Calculated properties

Phosphorus-site germanium in Ga₃AlPAs₃ (#156) (1 in 4) was studied in hybrid DFT (HSE06), where its computed widest gap near the Fermi level equals 1.334 eV and its computed gap between filled and empty levels equals 0.000 eV. The (110) face of Hf₃MoRu₂ (#123) (11.4 Å film) was studied in optB88-vdW, where its work function equals 4.71 eV. Pt2Ni8Ga (C2/m) was studied in HSEsol, where its density of states within about 0.4 eV of the Fermi level equals 0.356 states/eV per atom, its spin polarisation near the Fermi level equals -32.34 % and its largest spin moment on one atom equals 1.066 μB. ordered In₀.₅Ga₀.₅As (#38) was studied in hybrid DFT (HSE06), where its density of states within about 0.4 eV of the Fermi level equals 0.272 states/eV per atom. PdPtAg₂O₄ (#10) was studied in WC (remark: doubtful: it includes the strain energy of another functional's geometry), where its energy of formation equals -0.32 eV/atom. Within r2SCAN+SOC, the (100) face of Nb₆VPt (#139) (6.8 Å film) is found to have a work function of 4.45 eV. Chromium-site cadmium in CrAuF₆ (#148) (1 in 4) was studied in TM, where its net spin moment of the cell equals 6 μB and its largest spin moment on one atom equals 2.021 μB. Y₃Ag₂Al₇ (#166) was studied in hybrid DFT (HSE06), where its bulk modulus equals 89 GPa. The (101) face of ZrW₄Mo₅ (#123) (9.3 Å film) was studied in MACE-MPA-0 (machine-learned potential), where its surface energy equals 3.30 J/m2. MoNi₂Cu (#123) was studied in DFT (PBEsol), where its energy of formation equals -0.02 eV/atom. Within DFT (PBEsol), the (010) face of Ag₂Au₂AsF (#43) (7.1 Å film) is found to have an electron affinity of 5.31 eV. A neutral Pd-on-Pt antisite (site 5 of 5) in RuPt14Pd (P4/mmm) (32-atom cell) was studied in DFT (r2SCAN), where its mean outward shift of the defect site's first shell of neighbours equals -0.002 Å and its largest shift of a host atom equals 0.011 Å.